We ran DFT-r2SCAN on Fe6 O18 Sr5 (R3m, #160) and found that its formation enthalpy is -2.1 eV atom⁻¹.
When Cs2MoO4 (Fd-3m) is calculated with DFT-HSE06, the formation enthalpy is -2.0 eV atom⁻¹. In experiments on Cs2MoO4 (rhombic, Pnma), the formation enthalpy is -2.2425 eV/atom (298 K).
When Li2BeOF2 (R3m) is calculated with DFT-r2SCAN, the formation enthalpy is -3.1 eV atom⁻¹.
When Ag1 Br3 Rb1 (I4/mmm, #139) is calculated with HSEsol, the formation enthalpy is -0.9 eV atom⁻¹.
When Ba1 Fe1 H7 K1 (P-42_1m, #113) (NM calculation) is calculated with DFT-r2SCAN, the formation enthalpy is -0.3 eV atom⁻¹.
We ran r2SCAN+U on Ca2 F12 Ni3 (R-3, #148) and found that its formation enthalpy is -2.8 eV atom⁻¹.
We ran r2SCAN+U+rVV10 on Cu1 F5 Mn1 (C2/c, #15) and found that its formation enthalpy is -2.3 eV atom⁻¹.
When NaLi4F5 (C2/m) is calculated with DFT-r2SCAN, the formation enthalpy is -3.1 eV atom⁻¹.
When B2 C1 Lu1 (Pbam, #55) is calculated with DFT-r2SCAN, the formation enthalpy is -0.6 eV atom⁻¹.
When CuZn2(AsO4)2 (P-1) is calculated with DFT-r2SCAN, the formation enthalpy is -1.4 eV atom⁻¹.
When F3 Fe2 O4 P1 (C2, #5) is calculated with DFT-PBE, the formation enthalpy is -1.9 eV atom⁻¹.
We ran r2SCAN+rVV10 on Cr1 F5 Mn1 O1 (P1, #1) and found that its formation enthalpy is -2.7 eV atom⁻¹.
We ran DFT-r2SCAN on Na7CuF9 (P1) and found that its formation enthalpy is -2.7 eV atom⁻¹.
We ran DFT-r2SCAN on BaCuTeF (P4/nmm) and found that its formation enthalpy is -2.1 eV atom⁻¹.
We ran DFT-r2SCAN on K2 O6 Ru1 Sb1 (R-3, #148) and found that its formation enthalpy is -1.6 eV atom⁻¹.
We ran DFT-PBE on B1 potassium hydride and found that its formation enthalpy is -0.2 eV atom⁻¹. Experiment gives it a formation enthalpy of -57.8 kJ/mol (298 K, standard heat of formation).